Computed values

When Bi2InPSe3 (P3m1) is calculated with PBE with spin-orbit coupling, the valley splitting of the valence edge in PBE is 0.000 meV.